Simulation summary

[SevenNet-0 (machine-learned potential)] rhombohedral InBi₂GaO₆ (No. 146): enthalpy of formation = -1.47 eV/atom
[PET-OMat-S (machine-learned potential)] hexagonal SiC (No. 194): enthalpy of formation = 0.52 eV/atom; vs expt.: SiC (phase not stated): formation enthalpy -15 kcal/mol (298 K)
[r2SCAN+D3(BJ)] Hf2S2TeSe (P-1): enthalpy of formation = -1.58 eV/atom
[DFT (PBE)] C14 Be₂Cr (remark: doubtful): enthalpy of formation = -0.22 eV/atom